DFT results

Task: estimate the r2SCAN+rVV10 result for Ba2AuNpS5 in Cmc21.
Answer: enthalpy of formation -1.71 eV per atom

Q: What does r2SCAN+rVV10 give for C7H13BCl3NTi in P21?
A: The enthalpy of formation is -0.45 eV per atom.